Simulation summary

PET-OMat-S (machine-learned potential) run on GeSi3O8 (Immm), +2.25% shear strain between [010] and [100] finished: lowest optical phonon frequency at Γ (imaginary shown as negative) = 182.9 cm⁻¹